At the r2SCAN+rVV10 level, YBiO3 (R3c) shows an E_form of -2.59 eV per atom.